Calculated properties

Compound; Symmetry; Case; Functional; Remark; Result
Au2Se; Pn-3m; -; r²SCAN; -; static dielectric constant κ 6.9
Sr2MgO2Cl2; I4/mmm; -; r²SCAN+rVV10, averaged at 300 K; -; average hole effective mass 1.81 m_e
BaNiO2; Cmcm; -; r²SCAN+U+rVV10; -; formation energy from the elements -2.01 eV/atom
Na4Al3Ti3O12Cl; P-43n; -; r²SCAN, for one domain at 0 K; -; magnitude of d_33 along [001] 0.0 pC/N
InBO2; P21; -; r²SCAN+rVV10; without LO-TO splitting; highest phonon wavenumber at q = 0 (without LO–TO splitting) 1409 1/cm
BrN2SmTh; P3m1; temperature: 300; Boltzmann equation in PBEsol; -; "average lattice thermal conductivity at 300 K from the Boltzmann transport equation (PBEsol) 7.45 W/(m K); lattice thermal conductivity along the least conductive direction at 300 K (BTE, PBEsol) 1.98 W/(m K); κ_L,max/κ_L,min at 300 K from the PBEsol phonon BTE 5.14; phonon ⟨Γ/ω⟩ at 300 K (PBEsol, BTE) 1.2 %; ratio of off-diagonal to total phonon thermal conductivity at 300 K in a PBEsol BTE calculation 1 %"
HgZnCr2O8; C2/m; -; r²SCAN+rVV10; -; computed smallest valence-to-conduction band separation at the same k-point 2.03 eV
Ba3Ge3I2; C2/m; -; r²SCAN+rVV10, from the Fermi surface; -; mean plasma energy ħω_p 1.83 eV